When chromium tetraboride (space group Immm, orthorhombic) (+0.8% uniaxial strain along [100]) is calculated with MVS, the density of states within about 0.2 eV of the Fermi level is 0.112 states/eV per atom. We ran HSE06 on Al2BiInP2 (space group P3m1, trigonal) (on the lattice of InAl2P2Sb) and found that its density of states within about 0.2 eV of the Fermi level is 0.154 states/eV per atom. We ran r2SCAN+D3(BJ)-ATM on InB3Sb2As2 (space group Amm2) (-3% biaxial strain in the (001) plane) and found that its density of states within about 0.2 eV of the Fermi level is 0.182 states/eV per atom, its energy relative to the unstrained cell is 17.75 meV/atom and its mean in-plane stress, positive in tension is -5.202 GPa. We ran SOGGA11 on niobium monoxide (space group Pm-3m, cubic) (+3% biaxial strain in the (110) plane) and found that its density of states within about 0.2 eV of the Fermi level is 0.398 states/eV per atom, its energy relative to the unstrained cell is 29.00 meV/atom and its mean in-plane stress, positive in tension is 12.76 GPa.